Si6CSn4Ge in P1, at 2 GPa by r²SCAN → a-axis lattice constant 5.587 angstrom, unit-cell parameter b 6.836 angstrom, lattice parameter c 7.955 angstrom, D_calc 4.592 g/cm3, average distance from each atom to its closest neighbor 2.263 angstrom, min. Si–1NN distance 1.952 angstrom
Ta2WVS8 in Imm2, at 0.5 GPa by r2SCAN+D3(BJ) → a-axis lattice constant 3.245 angstrom, unit-cell parameter b 24.17 angstrom, lattice parameter c 5.626 angstrom, D_calc 6.423 g/cm3, average distance from each atom to its closest neighbor 2.412 angstrom, min. W–1NN distance 2.393 angstrom
Y3PdNiCuSi3 in P-6, -2.4% biaxial strain in the (0001) plane by r²SCAN → a-axis lattice constant 6.770 angstrom, lattice parameter c 3.901 angstrom, D_calc 6.215 g/cm3, average distance from each atom to its closest neighbor 2.627 angstrom, min. Pd–1NN distance 2.678 angstrom, d_max from Pd to its first coordination shell 2.841 angstrom
Sc8ZrP6 in R-3, at 1.5 GPa by r²SCAN → a-axis lattice constant 6.441 angstrom, lattice parameter c 25.36 angstrom, D_calc 3.481 g/cm3, average distance from each atom to its closest neighbor 2.559 angstrom, mean distance d_avg of the 6 nearest atoms from the P site 2.592 angstrom
Fe10Ga5Sn in Immm by PBEsol → a-axis lattice constant 7.226 angstrom, unit-cell parameter b 7.337 angstrom, lattice parameter c 7.526 angstrom, D_calc 8.538 g/cm3, average distance from each atom to its closest neighbor 2.514 angstrom
Ag2HgSiS3Te in Cm, -1% biaxial strain in the (010) plane by HSE06 → a-axis lattice constant 8.163 angstrom, unit-cell parameter b 8.124 angstrom, lattice parameter c 7.077 angstrom, D_calc 5.688 g/cm3, average distance from each atom to its closest neighbor 2.335 angstrom, min. Si–1NN distance 2.126 angstrom
CsNa2Mn2F7 in I4/mmm by PBE+U → a-axis lattice constant 4.295 angstrom, lattice parameter c 20.71 angstrom
CrVZrN3 in P3m1 by PBEsol → a-axis lattice constant 3.037 angstrom, lattice parameter c 7.162 angstrom, D_calc 6.856 g/cm3, average distance from each atom to its closest neighbor 2.086 angstrom
CrRhPd6 in P4/mmm, -1% biaxial strain in the (110) plane by r²SCAN (remark: doubtful) → a-axis lattice constant 5.477 angstrom, lattice parameter c 3.897 angstrom, D_calc 11.27 g/cm3, average distance from each atom to its closest neighbor 2.727 angstrom, min. Pd–1NN distance 2.718 angstrom, d_max from Pd to its first coordination shell 2.768 angstrom
CTe2 in Pbcn, at 1.5 GPa by HSE06+D3 → a-axis lattice constant 6.209 angstrom, unit-cell parameter b 7.998 angstrom, lattice parameter c 7.421 angstrom, D_calc 4.817 g/cm3, average distance from each atom to its closest neighbor 1.895 angstrom, min. C–1NN distance 1.895 angstrom
Ru3Ni2Cu in P4mm, -2.25% biaxial strain in the (001) plane by r²SCAN → a-axis lattice constant 2.574 angstrom, lattice parameter c 11.03 angstrom, D_calc 11.00 g/cm3, average distance from each atom to its closest neighbor 2.536 angstrom, min. Ni–1NN distance 2.490 angstrom, d_max from Ni to its first coordination shell 2.578 angstrom
CoPtF6 in P-31c by r²SCAN → a-axis lattice constant 4.885 angstrom, lattice parameter c 9.178 angstrom, D_calc 6.444 g/cm3, average distance from each atom to its closest neighbor 1.964 angstrom [experimental value: CoPtF6 (LiSbF6 type, R-3): density = 6.09 g/cm³ (powder)]